formula & space group & theory & result \\
\hline
C$_{5}$H$_{5}$AgO$_{4}$ & C2/c & r2SCAN+rVV10 & E above hull 204 meV atom⁻¹; cohesive energy (E$_{coh}$) 4.86 eV/atom; theoretical density 2.64 g cm⁻³ \\
ZnSnSbP & Cc & r2SCAN+rVV10 & Zn 3d PDOS per atom integrated over occupied states 10; occupied Zn 3d band center relative to the valence band maximum -7.30 eV; Sn 5s PDOS per atom integrated over occupied states 1.3; occupied Sn 5s band center relative to the valence band maximum -8.34 eV; Sn 5p PDOS per atom integrated over occupied states 2.3; Sb 5s PDOS per atom integrated over occupied states 1.7 \\
InAlWO6 & P-31c & r²SCAN & formation enthalpy -2.4 eV/atom \\
K$_{2}$AgSb & Cmcm & r2SCAN+rVV10 & EFG tensor eigenvalue V$_{zz}$ for K -1.00 ×10²¹ V/m²; η of the EFG at K 0.56; modulus of the potassium nuclear quadrupole coupling e²Qq/h 1.46 MHz; highest nuclear quadrupole resonance frequency of potassium 0.768 MHz; EFG tensor eigenvalue V$_{zz}$ for Ag -18.6 ×10²¹ V/m²; η of the EFG at Ag 0.17 \\